formula	symmetry	case	functional	remark	result
LiAg3ZrSe4	P-43m	-	r2SCAN	-	volume 26.3 Å³ per atom
intermetallic Ca3Zn2Ga9	C2/m	-	HSE06	-	density of states within about 0.4 eV of the Fermi level 0.285 states/eV per atom
NaSr3Sb2H	Immm	(010) slab, 12.2 Å thick	LDA	doubtful: it includes the strain energy of another functional's geometry	surface energy 0.79 J/m²
titanium tungsten oxide TiWO5	Cm	-	PBEsol	-	transverse speed of sound in a polycrystal 3.071 km/s; elastic Debye temperature 435.9 K
intermetallic ScPdNi4	F-43m	-	r2SCAN	-	formation energy -0.36 eV per atom
Cu4Ni2SiGeO10	Cm	-	PBEsol+DMFT	-	largest lasting moment of a d shell in the paramagnet 1.886 μB; largest instantaneous moment of a d shell 1.916 μB
intermetallic Ag2Cu	P3m1	In_{Ag} (site 6 of 6), sublattice concentration 1/24	GAM	-	density of states within about 0.4 eV of the Fermi level 0.292 states/eV per atom
CsAcSSe	R3m	(11-20) surface, 4.5 Å film	HSE06	-	surface energy 0.42 J/m²
intermetallic Fe12GaSn	P2/m	-	PBEsol	-	formation energy -0.02 eV per atom
intermetallic CoAl3	Cmcm	-	PBEsol	-	density of states within about 0.4 eV of the Fermi level 0.338 states/eV per atom
Na3Ba3PBi2	P-62m	(10-10) slab, 7.2 Å thick	HISS	-	calculated band gap 0.54 eV
titanium vanadium carbide TiV2C2	R-3m	(11-20) slab, 8.8 Å thick	MACE-MPA-0 (machine-learned potential)	-	surface energy 2.90 J/m²